Formula  Symmetry  Case  Method  Remark  Result
monoclinic ZrO2  P21/c  N on O's site next to Si on Zr's site  PBE0  the host may rearrange around N_O(+3)  binding energy of the complex (positive = bound) for N_O³⁺ + Si_Zr⁰ -> (N_O–Si_Zr)³⁺ 2.59 eV
monoclinic HfO2  -  complex of N replacing O and Si replacing Hf (N_O–Si_Hf)  PBE0  N_O–Si_Hf(+4) has rearranged away from the named sites  binding energy of the complex (positive = bound) for N_O⁴⁺ + Si_Hf⁰ -> (N_O–Si_Hf)⁴⁺ 2.54 eV
4H-SiC  -  complex of Ga replacing Si and Ga replacing Si (Ga_Si–Ga_Si)  r²SCAN  -  binding energy of the complex (positive = bound) for Ga_Si⁰ + Ga_Si⁰ -> (Ga_Si–Ga_Si)⁰ 0.14 eV; binding energy of the complex (positive = bound) for Ga_Si⁻ + Ga_Si⁰ -> (Ga_Si–Ga_Si)⁻ 0.08 eV; binding energy of the complex (positive = bound) for Ga_Si⁻ + Ga_Si⁻ -> (Ga_Si–Ga_Si)²⁻ -0.55 eV
alpha-quartz SiO2  -  complex of F replacing O and a Si vacancy defect (F_O–Vac_Si)  HSE06  -  binding energy of the complex (positive = bound) for F_O⁺ + Vac_Si⁰ -> (F_O–Vac_Si)⁺ 3.02 eV; binding energy of the complex (positive = bound) for F_O⁺ + Vac_Si⁻ -> (F_O–Vac_Si)⁰ 4.71 eV